Compound	Method	Remark	Valence band offset [eV]	Conduction band offset [eV]
MgZn$_{2}$CdSe$_{4}$ on Ga$_{3}$InAs$_{4}$ (ε = +1%) with cation-first stacking	our DFT code (r²SCAN)	positive if it keeps its carrier in the second material	1.36	0.0811
InP/Ge with a cation-terminated interface and Si–Al pairs at +1% strain	VASP (LAK)	positive if it keeps its carrier in the second material	1.10	0.0654
CdS on InAs (ε = +0.8%) with cation-first stacking	VASP (LAK)	positive if it keeps its carrier in the second material	1.33	-0.0475
Ga3InAs2Sb2 on InAs at −1.2% strain, cation first	our DFT code (r²SCAN)	positive if it keeps its carrier in the second material	-0.315	0.166
AlSb on AlGa$_{3}$Sb$_{4}$ (ε = +0.9%) with cation-first stacking	our DFT code (r²SCAN)	positive if it keeps its carrier in the second material	0.293	0.519
GaInP$_{2}$ on Ga$_{4}$PAs$_{3}$ (ε = +0.9%) with cation-first stacking	VASP (LAK)	positive if it keeps its carrier in the second material	0.317	0.0103
InAs on GaInAs$_{2}$ (ε = +0.25%) with cation-first stacking	VASP (PBE)	positive if it keeps its carrier in the second material	-0.106	-0.0813
Si$_{3}$Ge/Si heterojunction with Al–P atom pairs and −1% strain in the Si	VASP (PBE)	positive if it keeps its carrier in the second material	0.463	-0.692